Calculations on gaseous Rh(NMe2)2⁺ (singlet, cation of: bis(dimethylamido)rhodium) with ωB97X-D3(BJ) (remark: a ground state's spin is unsure) yield a zero-point energy of 4.457 eV.